First-principles data

- acetylacetone (enol) adsorbed on hydroxylated monoclinic HfO2(-111), with 2.3 terminal OH, 2.3 bridging OH and 2.3 H2O per nm², coverage 0.76 per nm², reacted: split into C5H7O2 (on Hf) and H (on O), 1 O-H bond opened: RPBE-D3//r2SCAN+rVV10 (remark: not checked against measurements; other products may be lower) reactive adsorption energy E<sub>ads</sub> vs. gas-phase adsorbate (more negative = stronger binding) -0.98 eV
- SiCl4 adsorbed on α-cristobalite SiO2(101) with 4.9 OCH3 per nm², coverage 0.61 per nm², reacted: split into SiCl3 (on O) and CH3Cl (with CH3 from the surface, unbound), 1 Si-Cl bond opened: rev-vdW-DF2//r2SCAN+rVV10 (remark: not checked against measurements; other products may be lower) reactive adsorption energy E<sub>ads</sub> vs. gas-phase adsorbate (more negative = stronger binding) -1.06 eV
- SiH4 adsorbed on bare Si(100), with buckled dimers (p(2×2)), coverage 0.85 per nm², reacted: split into SiH3 (on Si) and H (on Si), 1 Si-H bond opened: HSE06-D3//r2SCAN+rVV10 (remark: the same calculation in r2SCAN+rVV10 missed its lab check; other products may be lower) reactive adsorption energy E<sub>ads</sub> vs. gas-phase adsorbate (more negative = stronger binding) -1.99 eV
- N<sub>2</sub>O on NH-terminated θ-TaN(0001), a complete NH layer occupying the next N sites, coverage 1.12 per nm², reacted: split into N2 (unbound) and O (on Ta), 1 N-O bond opened: vdW-DF2 (remark: not checked against measurements; an idealized termination; other products may be lower) reactive adsorption energy E<sub>ads</sub> vs. gas-phase adsorbate (more negative = stronger binding) -4.26 eV
- NEt3 adsorbed on Ru(0001), with a full layer of H in fcc hollows, coverage 0.99 per nm², reacted: C6H16N (with H from the surface, unbound): vdW-DF2 (remark: not checked against measurements; other products may be lower) reactive adsorption energy E<sub>ads</sub> vs. gas-phase adsorbate (more negative = stronger binding) -0.58 eV
- acetic acid adsorbed on hydroxylated monoclinic ZrO2(-111), with 4.5 bridging OH per nm², coverage 0.75 per nm², reacted: split into C2H3O2 (on Zr) and H (on O), 1 O-H bond opened: rev-vdW-DF2//r2SCAN+rVV10 (remark: not checked against measurements; other products may be lower) reactive adsorption energy E<sub>ads</sub> vs. gas-phase adsorbate (more negative = stronger binding) -1.53 eV
- C2H4 adsorbed on Si0.5Ge0.5(100)-(2×1), with one Cl on each dimer atom, coverage 0.82 per nm², reacted: 1 of its C on 1 Ge, 1 of its C on 1 Si, inserted into a surface bond, and in the surface 1 Ge-Si bond opened: ωB97M-V//r2SCAN+rVV10 (remark: not checked against measurements; one random arrangement of the alloy; other products may be lower) reactive adsorption energy E<sub>ads</sub> vs. gas-phase adsorbate (more negative = stronger binding) -0.88 eV
- H2S adsorbed on bare α-Al2O3(0001), coverage 0.73 per nm², reacted: split into SH (on Al) and H (on O), 1 S-H bond opened: rev-vdW-DF2//r2SCAN+rVV10 (remark: not checked against measurements; other products may be lower) reactive adsorption energy E<sub>ads</sub> vs. gas-phase adsorbate (more negative = stronger binding) -1.48 eV